Y-doped polar orthorhombic HfO$_2$ (Pca2₁) with Y on 6.25% of cation sites and charge-compensating vacancies on 1.56% of O sites, (111) layer biaxially strained by +1%, one Hf$_{30}$Y$_2$O$_{63}$ quasirandom cell, no configurational averaging by r2SCAN+rVV10 -> volume per cation site 33.88 Å³, mean polar displacement of the anions from their fluorite sites 0.263 Å, mean in-plane stress (positive if tensile) 3.8 GPa
a-In–Ga–Zn–O with cation ratio In:Ga:Zn = 3:1:2, O atom (neighbours Ga at 1.80 Å (which has 3 O), Zn at 1.98 Å (4 O), In at 2.13 Å (6 O); 2.23 Å from the defect) at an O vacancy (charge +1; the missing O was bonded to 2 In and 1 Ga; nearest metals Ga at 1.7 Å, In at 2.2 Å, In at 2.4 Å, Ga at 3.2 Å and Zn at 3.4 Å) by HSE06 on r2SCAN geometries (remark: a learned potential made the glass; it may ionize in a larger cell; this form is never the stable one in HSE06) -> net s spin on the atom (in its PAW sphere) 0.005 electrons, net p spin on the atom (in its PAW sphere) 0.052 electrons
amorphous Al2O3 on amorphous InGaZnO4, In atom (bonded to 2 O at 2.15 to 2.18 Å and 1 Al at 2.68 Å; 1.3 Å from the defect's centre; 1.1 Å into the amorphous Al2O3 from the interface) at an O vacancy (charge 0; 2.0 Å into the amorphous Al2O3 from the interface) in a stack by PBEsol ΔSCF on HSE06 geometries (remark: atoms' shifts narrowly missed their lab check; one small model of the interface; includes a wider rearrangement of the stack; the band offset between the layers probably has the wrong sign; not converged with the cell's size) -> core-level In 3d binding-energy shift (relative to the mean line inside the amorphous InGaZnO4 without the defect) 0.19 eV, initial-state part of the In 3d shift (relative to the mean line inside the amorphous InGaZnO4 without the defect) 0.24 eV
HfZrO4 (Pc), F on O's site next to a vacancy of O, polar orthorhombic phase, Hf and Zr in alternate (001) planes, charge 0, spin 1/2, on the O site with 2 Hf and 1 Zr at a mean 2.11 Å and the O site with 2 Hf and 2 Zr at a mean 2.19 Å, about C1 symmetry, nucleus: Zr with 7 O at 2.03 to 2.30 Å, 3.56 Å from the atom with the most spin by HSE06 (remark: hardly checked against measurements for such a metal; much of the isotropic part may be the PAW potential's error; the isotropic part is numerically unsure by about 3 MHz; the orbital term is left out, and may be large; the isotropic part lacks core polarization) -> isotropic ⁹¹Zr hyperfine coupling a -7.69 MHz
W (110), bare, bis(ethylbenzene)molybdenum adsorbed on a full inhibitor layer of pyridine (bound by pyridine → C5H4N* + ½ H2; 4.7 per nm²), 1.48 nm² supercell by transition-state theory on optB88-vdW//r2SCAN+rVV10 (remark: not checked against measurements; a structure isn't fully relaxed; with estimated vibrations) -> Arrhenius activation energy of molecular desorption (250 °C) 0.83 eV, log10 of the rate constant of molecular desorption in s⁻¹ (150 °C) 8.5, log10 of the rate constant of molecular desorption in s⁻¹ (250 °C) 10.4, log10 of the rate constant of molecular desorption in s⁻¹ (350 °C) 11.7
the gas-phase ion-pair formation e⁻ + Fe(C2Me2)(CO)3 → Fe(C2Me2)(CO)2⁻ + CO⁺ + e⁻, C2Me2: 2-butyne by PBE0-D3(BJ)//ωB97X-D3(BJ) (remark: not checked against measurements; the double hybrid and the other functionals disagree) -> thermochemical threshold energy at 0 K 13.81 eV
romarchite (SnO), H at the O position by HSE06 (remark: a further charge may be stable; this method missed its lab check) -> highest stable charge 1 e, lowest stable charge 0.00 e
dissociation of adsorbed CHCHCO into adsorbed CCHCO and H on Ru(0001) by optB88-vdW//rev-vdW-DF2 (remark: not checked against measurements) -> reaction energy (each species adsorbed separately) -0.15 eV